Computed values

formula; symmetry; system; method; remark; ΔEf [eV atom⁻¹]; experiment
WHf₃O₈; #12; -; SCAN; doubtful: it includes the strain energy of another functional's geometry; -3.27; -
A15 V3Ga; Pm-3n; -; SevenNet-l3i5 (machine-learned potential); -; -0.17; -
Ba₂SrZr₃O₉; #65; -; LDA; doubtful: it includes the strain energy of another functional's geometry; -3.78; -
CSi₃; #160; -; PBEsol; -; 0.24; -
ordered Sn₀.₂₅Si₀.₇₅O₂; #10; -; PBE+D3; doubtful: it includes the strain energy of another functional's geometry; -2.30; -
ordered Ta₀.₅Nb₀.₅C; #12; C2/m configuration; PBEsol; -; -0.66; -
Fe₃CoNi₈; #47; -; PBE; doubtful: it includes the strain energy of another functional's geometry; -0.06; -
low cristobalite (SiO₂); -; -; vdW-DF; -; -2.70; formation enthalpy = -907.6 kJ/mol (low-cristobalite, 298 K)
ordered Ge₁.₅Si₁.₅N₄; #146; -; PET-MAD-S 1.6 (machine-learned potential); -; -0.66; -
Co2GaAl2; P3m1; -; MACE-MPA-0 (machine-learned potential); -; -0.40; -
ferroelectric LiNbO3; R3c; -; PBEsol; doubtful: it includes the strain energy of another functional's geometry; -2.64; formation enthalpy = -1365.2 kJ/mol (hexagonal, 298 K)
PdPtS4O10; P-1; -; LDA; doubtful: it includes the strain energy of another functional's geometry; -1.16; -
TiSiO₄; #166; -; PBE; -; -2.92; -
In₂GeHfO₇; #8; -; PBEsol; -; -2.15; -
AuAlSe₂; #156; -; RPBE+D3; doubtful: it includes the strain energy of another functional's geometry; -0.26; -
Cd3MnS4; Pmm2; -; MACE-MPA-0 (machine-learned potential); -; -0.64; -
SbBN₂; #187; -; SevenNet-l3i5 (machine-learned potential); doubtful: it includes the strain energy of another functional's geometry; 1.59; -
ordered W₀.₂₅Mo₀.₇₅S₂; #44; -; PBE+D3(BJ); -; -1.01; -
GeNbCSn; #156; -; PBE; -; 0.62; -
SrCd₂As₂; #164; -; PBE; -; -0.64; -
Fe5CoPtNi; P4/mmm; -; SevenNet-0 (machine-learned potential); -; -0.07; -
CaOsSe3; I4/mcm; -; MACE-MPA-0 (machine-learned potential); -; -0.57; -
RuFeSi4; P4/mmm; -; AM05; -; -0.39; -
W3ReO12; Im-3m; -; PBE; -; -2.00; -
Gd₂TiAlO₆; #225; -; PBEsol; -; -3.27; -
TiRu2Al; P4/mmm; -; PBEsol; doubtful: it includes the strain energy of another functional's geometry; -0.72; -
Pb₃HfTi₂O₉; #35; -; SevenNet-0 (machine-learned potential); -; -2.44; -
Sn₂CTe₆; #21; -; r2SCAN; doubtful: it includes the strain energy of another functional's geometry; 0.46; -
HgFeO₂; #70; -; PBE+U; -; -0.93; -
TiSiC₂; #160; -; revTPSS; doubtful: it includes the strain energy of another functional's geometry; -0.14; -
Sr₂ZrNbO₆; #123; -; PBE; -; -3.01; -
CoPdNi2; R3m; -; PBE; -; 0.07; -